DFT results

According to r2SCAN, AuRbCs4O2Te (space group P4/mmm) has a density of 4.701 g/cm³, a mean distance to the nearest neighbour of 2.753 Å, a lattice constant a of 6.008 Å, a lattice constant c of 9.528 Å and a mean distance from the Te site to its 12 nearest neighbours of 4.045 Å. At the r2SCAN level, Ti3Mo5 (space group P4/mmm) (on the lattice of Ti3Co5) shows a bulk modulus of 407 GPa. According to r2SCAN, Bi2NiSc (space group P4/nmm) (on the lattice of GdNiBi2) has a density of states within about 0.2 eV of the Fermi level of 0.595 states/eV per atom. At the rVV10 level, C10H10Cl4N2Pt (space group C2/m) (at 6 GPa) (remark: without LO-TO splitting) shows a highest zone-center phonon of 3198 cm⁻¹. At the r²SCAN+D4+SOC level, C3H5AuFAs (space group P21/m) shows a volume of 9.6 Å³ per atom. According to PBEsol, Cd3Pb5O8 (space group Cm) has a hole mass (harmonic mean over directions) of 0.646 m_e. According to PBEsol, NiTi4 (space group I4/m) has a volume of 15.0 Å³ per atom. According to HSE06, zincblende titanium(III) nitride (remark: doubtful: it includes the strain energy of another functional's geometry) has an energy relative to the WC type structure of -7.980 meV/atom. According to PBEsol, Ba2Cs2AsSb (space group P4mm) has a density of 4.356 g/cm³, a lattice constant c of 8.575 Å and a mean distance from the Ba site to its 4 nearest neighbours of 3.345 Å. According to r2SCAN, Mg5OSe4 (space group Immm) has a density of 4.153 g/cm³, a mean distance to the nearest neighbour of 2.530 Å, a lattice constant a of 3.640 Å, a lattice constant b of 5.307 Å, a lattice constant c of 18.77 Å and a mean distance from the O site to its 6 nearest neighbours of 2.437 Å. At the BLYP level, BaAu5Zn (space group I-4m2) shows a volume of 23.2 Å³ per atom. At the r²SCAN+rVV10 level, ZrPtSe2Te2 (space group P-3m1) shows a formation energy of -0.73 eV per atom. At the PBEsol level, WTiO5 (space group Amm2) (-3% biaxial strain in the (010) plane, other dimensions held) shows a density of states within about 0.2 eV of the Fermi level of 0.095 states/eV per atom, an energy relative to the unstrained cell of 41.79 meV/atom and a mean in-plane stress, positive in tension of -17.65 GPa. At the r2SCAN level, caesium hexafluoroiridate(IV) (space group P-3m1) shows a formation energy of -2.45 eV per atom. According to r²SCAN+D3(BJ), GeSi4C4Sn (space group I-4) has a formation energy of 0.10 eV per atom. As measured, unstrained In2O3 (Ia-3) has an electron mass of 0.3 m_e (density-of-states). At the r2SCAN level, corundum-type diindium trioxide (-1.5% uniaxial strain along [1-100]) shows an electron effective mass of 0.19 electron masses. At the GFN1-xTB (tight binding) level, Ti2CaO4 (space group Cmcm) shows a density of states within about 0.4 eV of the Fermi level of 0.847 states/eV per atom. At the SevenNet-0 (machine-learned potential) level, BaSr5Au4Zn4As8 (space group C2/m) (at 1 GPa) shows a volume of 24.7 Å³ per atom. At the r2SCAN level, Lu3NbO7 (space group Cmcm) (remark: doubtful) shows an electron effective mass of 2.20 electron masses. According to HSE03, ordered CdS0.8Se0.2 (space group I4/m) (-2% uniaxial strain along [001]) has a calculated smallest direct gap of 1.203 eV and a median energy of the optical transitions of 5.199 eV. At the MACE-MPA-0 (machine-learned potential) level, DyCuNiGe2 (space group I-4m2) (-3% uniaxial strain along [100]) shows a volume of 16.3 Å³ per atom. At the optB86b-vdW+SOC level, InNi2Cu (space group I-4m2) (on the lattice of PtNi2In) shows a density of states within about 0.2 eV of the Fermi level of 0.649 states/eV per atom and a largest spin moment on one atom of 0.000 μB. According to mBEEF, W3MoN4 (space group Cm) has a density of states within about 0.4 eV of the Fermi level of 0.530 states/eV per atom. As measured, unstrained AgGaS2 (chalcopyrite, I-42d) has a band gap of 2.7 eV (298 K). At the HISS level, silver gallium disulfide (space group P3m1) (-1.5% uniaxial strain along [11-20]) shows a calculated smallest direct gap of 2.175 eV and a hole mass (harmonic mean over directions) of 0.716 m_e.